First-principles data

compound; space group; functional; lowest optical phonon at the zone centre (negative if imaginary) [cm⁻¹]
CaGa2Se4; I-4; PW91; 71.32